DFT results

the reaction of SiF(GeH3)3 with H2O2 in water to give SiF(GeH3)2(OGeH3) and H2O (1 M in pure H2O, no dissociation, no explicit solvent waters) was studied in ωB97M-V/C-PCM//B3LYP-D4 (remark: checked against only a few measurements), where its reaction free energy at 25 °C equals -446.6 kJ mol⁻¹.